Si–N bond scission by HF in water for the SiH3–NHSiH3 cluster model of H-rich SiN_x or polysilazane, 3 extra explicit H2O, [etchant] = 1 M, associative pathway
functional: B3LYP-D4/C-PCM
remark: this method missed its lab check; ωB97M-V's Si-N barriers are far below those from measured etch rates
Gibbs energy rise at 25 °C (between the two points that set ωB97M-V's barrier): 56.8 kJ/mol

Si(CH2SiH3)(OH)2–NHSiH3 + H3O⁺(aq) (Si–N acid hydrolysis, SiCN cluster model), 3 extra explicit H2O, [etchant] = 1 M, associative pathway
functional: B3LYP-D4/C-PCM
remark: this method missed its lab check; ωB97M-V's Si-N barriers are far below those from measured etch rates
Gibbs energy rise at 25 °C (between the two points that set ωB97M-V's barrier): 55.7 kJ/mol

reaction of the SiGe oxide model cluster Ge(OH)3-OSi(OH)3 with HF and H3O⁺ in water that breaks the Ge–O bond, associative reaction path, 1 M etchant as a preformed complex, 3 added explicit waters
functional: B3LYP-D4/C-PCM
remark: this method missed its lab check
Gibbs energy rise at 25 °C (between the two points that set ωB97M-V's barrier): 18.7 kJ/mol

aqueous ZrF3-OZr(OH)3 + OH⁻ reaction (Zr–O cleavage, ZrO2 cluster model), microsolvated by 3 additional H2O, c(etchant) = 1 mol/L, bond hydrolysis
functional: B3LYP-D4/C-PCM
remark: this method missed its lab check; the metal has fewer neighbors than in many solids, so may react far more easily than its film; the metal may hold too few waters; ωB97M-V's barriers on metals are below measured ones; forms with a further bridge, which can be much lower, were left out
Gibbs energy rise at 25 °C (between the two points that set ωB97M-V's barrier): 58.9 kJ/mol

aqueous SiH(GeH3)F-GeH3 + HF2⁻ reaction (Si–Ge cleavage, SiGe cluster model), 3 extra explicit H2O, [etchant] = 1 M, associative pathway
functional: B3LYP-D4/C-PCM
remark: this method missed its lab check; rough, as its top isn't a saddle; B3LYP-D4 and ωB97M-V disagree, so the saddle may be misplaced; ωB97M-V's barriers for Ge and SiGe are far above those from measured etch rates
Gibbs energy rise at 25 °C (between the two points that set ωB97M-V's barrier): 78.1 kJ/mol

aqueous cleavage of the Zn-O bond of Zn(OH)(H2O)2-OSn(OH)3 (a cluster model of an oxide of In, Ga, Zn or Sn, such as IGZO or ITO) by oxalic acid, 3 additional explicit waters, etchant concentration 1 mol/L, via initial coordination of the entering group to the metal
functional: B3LYP-D4/C-PCM
remark: this method missed its lab check; the vibrations don't confirm a saddle; the metal has fewer neighbors than in many solids, so may react far more easily than its film; the metal may hold too few waters; ωB97M-V's barriers on metals are below measured ones; forms with a further bridge, which can be much lower, were left out
Gibbs energy rise at 25 °C (between the two points that set ωB97M-V's barrier): 31.6 kJ/mol

the aqueous cleavage of the Si-Ge bond of SiH(GeH3)(OH)-GeH3 (a cluster model of SiGe) by OH⁻, 3 further explicit waters, etchant at 1 mol/L, associative path
functional: B3LYP-D4/C-PCM
remark: this method missed its lab check; ωB97M-V's barriers for Ge and SiGe are far above those from measured etch rates
Gibbs energy rise at 25 °C (between the two points that set ωB97M-V's barrier): 64.4 kJ/mol

the aqueous cleavage of the Ge-Ge bond of GeH(SiH3)2-GeH3 (a cluster model of SiGe) by HF, 3 further explicit waters, etchant at 1 mol/L, direct path with no adduct
functional: B3LYP-D4/C-PCM
remark: this method missed its lab check; ωB97M-V's barriers for Ge and SiGe are far above those from measured etch rates
Gibbs energy rise at 25 °C (between the two points that set ωB97M-V's barrier): 175.8 kJ/mol

aqueous cleavage of the Si-O bond of SiF3-OB(OH)3⁻ (a cluster model of borosilicate glass) by HF with H3O⁺, associative reaction path, 1 M etchant as a preformed complex, 3 added explicit waters
functional: B3LYP-D4/C-PCM
remark: this method missed its lab check
Gibbs energy rise at 25 °C (between the two points that set ωB97M-V's barrier): 33.3 kJ/mol

the aqueous cleavage of the Sn-O bond of Sn(OH)3-OIn(OH)2(H2O) (a cluster model of an oxide of In, Ga, Zn or Sn, such as IGZO or ITO) by OH⁻, 3 further explicit waters, etchant at 1 mol/L, hydrolysis
functional: B3LYP-D4/C-PCM
remark: this method missed its lab check; the metal has fewer neighbors than in many solids, so may react far more easily than its film; the metal may hold too few waters; ωB97M-V's barriers on metals are below measured ones; forms with a further bridge, which can be much lower, were left out
Gibbs energy rise at 25 °C (between the two points that set ωB97M-V's barrier): 41.1 kJ/mol

HCl-assisted oxidation by H2O2 in water of the Si-Ge bond in a SiH2(GeH3)-GeH3 cluster representing SiGe, 3 more explicit waters, c(etchant) = 1 mol/L, etchant preassembled, oxidation in one step
functional: B3LYP-D4/C-PCM
remark: this method missed its lab check; ωB97M-V's barriers for Ge and SiGe are far above those from measured etch rates
Gibbs energy rise at 25 °C (between the two points that set ωB97M-V's barrier): 118.6 kJ/mol

the aqueous cleavage of the Si-N bond of Si(OH)3-N(SiH3)2 (a cluster model of silicon nitride) by water (helped by ethylenediamine), 3 further explicit waters, etchant at 1 mol/L, associative path
functional: B3LYP-D4/C-PCM
remark: this method missed its lab check; ωB97M-V's Si-N barriers are far below those from measured etch rates
Gibbs energy rise at 25 °C (between the two points that set ωB97M-V's barrier): 67.0 kJ/mol

aqueous oxidation of the Si-Si bond of Si(OH)-Si under the dimer of a nine-atom cage cut from Si(100) and capped with H (a cluster model of silicon) by peracetic acid, 3 additional explicit water molecules, 1 M etchant, stepwise oxidation
functional: B3LYP-D4/C-PCM
remark: this method missed its lab check
Gibbs energy rise at 25 °C (between the two points that set ωB97M-V's barrier): 79.2 kJ/mol

hydrolysis of the Si-Si bond in SiH2(OH)-SiF3 (a cluster model of silicon) in aqueous solution, microsolvated by 3 additional waters, in pure water, associative channel
functional: B3LYP-D4/C-PCM
remark: this method missed its lab check
Gibbs energy rise at 25 °C (between the two points that set ωB97M-V's barrier): 50.2 kJ/mol

cleavage of the Ti–O bond by HCl in water for the Ti(OH)2F-OTi(OH)3 cluster model of TiO2, pathway with the new ligand coordinating to the metal first, 3 additional explicit waters, preformed etchant complex at 1 mol/L
functional: B3LYP-D4/C-PCM
remark: this method missed its lab check; the metal has fewer neighbors than in many solids, so may react far more easily than its film; the metal may hold too few waters; ωB97M-V's barriers on metals are below measured ones; forms with a further bridge, which can be much lower, were left out
Gibbs energy rise at 25 °C (between the two points that set ωB97M-V's barrier): 27.5 kJ/mol

the aqueous cleavage of the Si-N bond of SiH(NH2)2-NHSiH3 (a cluster model of hydrogen-rich nitride or polysilazane) by F⁻, 3 further explicit waters, etchant at 1 mol/L, associative path
functional: B3LYP-D4/C-PCM
remark: this method missed its lab check; ωB97M-V's Si-N barriers are far below those from measured etch rates
Gibbs energy rise at 25 °C (between the two points that set ωB97M-V's barrier): 80.6 kJ/mol

HO2⁻ oxidation of the silicon–hydrogen bond of SiF3-H in aqueous medium, 3 additional explicit water molecules, 1 M etchant, stepwise oxidation
functional: B3LYP-D4/C-PCM
remark: this method missed its lab check
Gibbs energy rise at 25 °C (between the two points that set ωB97M-V's barrier): 65.0 kJ/mol

aqueous cleavage of the Ge-H bond of GeH(GeH3)2-H (a cluster model of germanium) by HF with H3O⁺, 3 extra explicit H2O, [preassociated etchant] = 1 M, direct route, no adduct
functional: B3LYP-D4/C-PCM
remark: this method missed its lab check; ωB97M-V's barriers for Ge and SiGe are far above those from measured etch rates
Gibbs energy rise at 25 °C (between the two points that set ωB97M-V's barrier): 129.9 kJ/mol

the aqueous cleavage of the Si-N bond of Si(OH)3-N(SiH3)2 (a cluster model of silicon nitride) by water, 3 further explicit waters, in pure water, associative path
functional: B3LYP-D4/C-PCM
remark: this method missed its lab check; ωB97M-V's Si-N barriers are far below those from measured etch rates
Gibbs energy rise at 25 °C (between the two points that set ωB97M-V's barrier): 108.3 kJ/mol

aqueous cleavage of the Si-H bond of Si(BH3⁻)(SiH3)(OH)-H (a cluster model of silicon with boron) by HF, 3 extra explicit H2O, [etchant] = 1 M, associative pathway
functional: B3LYP-D4/C-PCM
remark: this method missed its lab check
Gibbs energy rise at 25 °C (between the two points that set ωB97M-V's barrier): 120.5 kJ/mol

aqueous-phase Si-N cleavage by HF + H3PO4 in Si(NH2)2(OH)-NHSiH3 (SiN cluster model), associative reaction path, 1 M etchant as a preformed complex, 3 added explicit waters
functional: B3LYP-D4/C-PCM
remark: this method missed its lab check; the vibrations don't confirm a saddle; probably overstates the barrier, as another protonated group would leave first; ωB97M-V's Si-N barriers are far below those from measured etch rates
Gibbs energy rise at 25 °C (between the two points that set ωB97M-V's barrier): 41.8 kJ/mol

aqueous reaction of the HF2⁻ ion with Hf(OH)3-NH2 (a model cluster for the oxidised surface of hafnium nitride) that breaks the Hf–N bond, 3 additional explicit waters, etchant concentration 1 mol/L, via initial coordination of the entering group to the metal
functional: B3LYP-D4/C-PCM
remark: this method missed its lab check; the metal has fewer neighbors than in many solids, so may react far more easily than its film; the metal may hold too few waters; ωB97M-V's barriers on metals are below measured ones
Gibbs energy rise at 25 °C (between the two points that set ωB97M-V's barrier): 50.8 kJ/mol

Si–Si bond cleavage in the SiGe cluster model SiH(GeH3)(SiH3)-SiH3 by HF2⁻ in aqueous solution, 3 extra explicit H2O, [etchant] = 1 M, associative pathway
functional: B3LYP-D4/C-PCM
remark: this method missed its lab check
Gibbs energy rise at 25 °C (between the two points that set ωB97M-V's barrier): 140.5 kJ/mol

aqueous Si(OH)3-OSiH3 + HF2⁻ reaction (Si–O cleavage, SiO2 cluster model), 1 further explicit water, etchant at 1 mol/L, associative path
functional: B3LYP-D4/C-PCM
remark: this method missed its lab check; with so few waters the separated reactants lie too high, so the etchant seems too reactive
Gibbs energy rise at 25 °C (between the two points that set ωB97M-V's barrier): 58.6 kJ/mol

the aqueous cleavage of the In-Sb bond of In(OH)2(H2O)-SbH2 (a cluster model of InSb) by HCl, 3 further explicit waters, etchant at 1 mol/L, its parts already together, a path on which the metal first binds the new group
functional: B3LYP-D4/C-PCM
remark: this method missed its lab check; the metal has fewer neighbors than in many solids, so may react far more easily than its film; the metal may hold too few waters; ωB97M-V's barriers on metals are below measured ones
Gibbs energy rise at 25 °C (between the two points that set ωB97M-V's barrier): 135.4 kJ/mol

aqueous cleavage of the Si-N bond of Si(OPO(OH)2)(OH)2-NHSiH3 (a cluster model of nitride in phosphoric acid) by water, microsolvated by 3 additional waters, in pure water, associative channel
functional: B3LYP-D4/C-PCM
remark: this method missed its lab check; ωB97M-V's Si-N barriers are far below those from measured etch rates
Gibbs energy rise at 25 °C (between the two points that set ωB97M-V's barrier): 41.4 kJ/mol

Si(OH)2F–OSiH3 + H3O⁺(aq) (Si–O acid hydrolysis, SiO2 cluster model), no further explicit waters, etchant at 1 mol/L, associative path
functional: B3LYP-D4/C-PCM
remark: this method missed its lab check; with so few waters the separated reactants lie too high, so the etchant seems too reactive
Gibbs energy rise at 25 °C (between the two points that set ωB97M-V's barrier): 90.4 kJ/mol

the aqueous cleavage of the Si-O bond of Si(OH)F2-OSiH3 (a cluster model of SiO2) by NH3, 3 further explicit waters, etchant at 1 mol/L, associative path
functional: B3LYP-D4/C-PCM
remark: this method missed its lab check
Gibbs energy rise at 25 °C (between the two points that set ωB97M-V's barrier): 80.6 kJ/mol

Si–H bond oxidation by peracetic acid (PAA) in water for the Si(GeH3)2(OH)-H cluster model of SiGe, 3 additional explicit water molecules, 1 M etchant, stepwise oxidation
functional: B3LYP-D4/C-PCM
remark: this method missed its lab check
Gibbs energy rise at 25 °C (between the two points that set ωB97M-V's barrier): 83.5 kJ/mol

reaction in water in which HO2⁻ retains its O–O bond while cleaving the Si–O bond of a Si(OH)F2-OSiH3 cluster used to model SiO2, 3 extra explicit H2O, [etchant] = 1 M, associative pathway
functional: B3LYP-D4/C-PCM
remark: this method missed its lab check
Gibbs energy rise at 25 °C (between the two points that set ωB97M-V's barrier): 79.9 kJ/mol

aqueous oxidation of the Si-Si bond of Si(GeH3)(SiH3)(OH)-SiH3 (a cluster model of SiGe) by HO2⁻, 3 additional explicit water molecules, 1 M etchant, stepwise oxidation
functional: B3LYP-D4/C-PCM
remark: this method missed its lab check
Gibbs energy rise at 25 °C (between the two points that set ωB97M-V's barrier): 48.4 kJ/mol

aqueous Si–N bond cleavage in SiF3-NHSiH3 (Si3N4 cluster model) by H2O with the assistance of H3PO4, 3 extra explicit H2O, [etchant] = 1 M, associative pathway
functional: B3LYP-D4/C-PCM
remark: this method missed its lab check; ωB97M-V's Si-N barriers are far below those from measured etch rates
Gibbs energy rise at 25 °C (between the two points that set ωB97M-V's barrier): 19.5 kJ/mol